Computed values

compound & case & functional & z(H) − z(top atoms of clean surface) [Å] & shortest d(H–Cu) [Å] & Bader charge on H [e] \\
\hline
the transition state for diffusion of H into the Cu(111) surface & 2.0 H atoms/nm², between its most stable site up to 2.15 Å deep and that 2.15 to 4.3 Å deep & rev-vdW-DF2 & -2.77 & 1.62 & -0.22 \\